First-principles data

According to optB88-vdW, krypton difluoride (KrF2) [Fm-3m] has a near-Fermi-level density of states (DOS, window half-width ≈ 0.2 eV) of 3.081 states/eV per atom and an average Fermi velocity of 0.897 10⁵ m/s.

At the PBEsol+SOC level, PtAgCu2 [P2/m] shows a near-Fermi-level density of states (DOS, window half-width ≈ 0.2 eV) of 0.362 states/eV per atom.

At the BLYP+SOC level, Mn4FeIr3 [I4/mmm] shows a near-Fermi-level density of states (DOS, window half-width ≈ 0.2 eV) of 0.828 states/eV per atom, a largest local magnetic moment (spin contribution) of 2.921 μB and a max. abs. orbital moment on a single atom of 0.084 μB.

At the HSE06 level, LaCuAl [P-6m2] shows a near-Fermi-level density of states (DOS, window half-width ≈ 0.2 eV) of 0.705 states/eV per atom and an average Fermi velocity of 3.466 10⁵ m/s.

According to PBEsol+SOC, inverse Heusler Fe2CoGe (+2% strain applied along the [001] axis) has a near-Fermi-level density of states (DOS, window half-width ≈ 0.2 eV) of 0.495 states/eV per atom, a largest local magnetic moment (spin contribution) of 2.620 μB and a max. abs. orbital moment on a single atom of 0.052 μB.

At the GFN1-xTB (tight binding) level, NiTi2S4 [C2/m] (pressurized to 2 GPa) (remark: doubtful: it relaxed to a cell whose proportions differ from the given one's by over 8%) shows a near-Fermi-level density of states (DOS, window half-width ≈ 0.2 eV) of 2.407 states/eV per atom.

At the MVS level, LaIrFeB2 [I-4m2] shows a near-Fermi-level density of states (DOS, window half-width ≈ 0.2 eV) of 0.387 states/eV per atom.

According to MS2, manganese monosilicide (MnSi) [Pm-3m] has a near-Fermi-level density of states (DOS, window half-width ≈ 0.2 eV) of 0.983 states/eV per atom and an average Fermi velocity of 3.888 10⁵ m/s.

According to r2SCAN+rVV10, Mg4IrPtAl2 [P-6m2] (+1% (0001) biaxial strain) has a near-Fermi-level density of states (DOS, window half-width ≈ 0.2 eV) of 0.458 states/eV per atom.

At the LDA level, germanium selenide (GeSe) [P63/mmc] shows a near-Fermi-level density of states (DOS, window half-width ≈ 0.2 eV) of 0.151 states/eV per atom and an average Fermi velocity of 6.109 10⁵ m/s.

According to r2SCAN, La2PdSb2 [P63/mmc] (at 1.5 GPa) has a near-Fermi-level density of states (DOS, window half-width ≈ 0.2 eV) of 0.177 states/eV per atom.

According to WC, BaAgZn6 [P4/mmm] has a near-Fermi-level density of states (DOS, window half-width ≈ 0.2 eV) of 0.496 states/eV per atom.

At the r2SCAN+rVV10 level, RePtS3Se [P3m1] shows a near-Fermi-level density of states (DOS, window half-width ≈ 0.2 eV) of 0.420 states/eV per atom, a spin polarisation of the electronic states near the Fermi level of 83.08 % and a largest local magnetic moment (spin contribution) of 0.730 μB.

According to HSE06, Ca2In [Cmcm] (remark: doubtful) has a near-Fermi-level density of states (DOS, window half-width ≈ 0.2 eV) of 0.592 states/eV per atom.

According to HISS+SOC, Sc3Pd2In4 [P-6] has a near-Fermi-level density of states (DOS, window half-width ≈ 0.2 eV) of 0.221 states/eV per atom.

According to LDA, VWCN [P3m1] (uniaxially strained by +1.6% along [1-100], zero transverse strain) has a near-Fermi-level density of states (DOS, window half-width ≈ 0.2 eV) of 0.561 states/eV per atom.